r2SCAN predicts that Cu on C's site in 3C-SiC (space group F-43m) has a shortest Cu–C separation, defect charge +3 of 2.12 Å, an off-center displacement of Cu (charge state +3) of 1.36 Å, a shortest Cu–Si separation, defect charge +2 of 2.15 Å and an off-center displacement of Cu (charge state +2) of 0.19 Å.